Q: What does B3PW91 give for Sn2Pb2S3Se (Cm) (remark: doubtful: it includes the strain energy of another functional's geometry)?
A: The alloy formation enthalpy from the C2/m parent compounds Pb4S3Se and Sn4S3Se is 9.399 meV per atom.

Task: estimate the AM05 result for Sn3PbS3Se (Cm) (remark: doubtful: the cell and its end members may not have kept one structure).
Answer: alloy formation enthalpy from the C2/m parent compounds Pb4S3Se and Sn4S3Se 2.288 meV per atom